Simulation summary

formula; functional; remark; segregation energy from the same defect in bulk IrAl (negative if bound) [eV]
migration of the complex of substitutional Zr and a vacancy on Al sites along the Σ3 (111) symmetric tilt grain boundary about [11̄0] in CsCl-structured IrAl; DFT-PBEsol; not checked against measurements; -0.50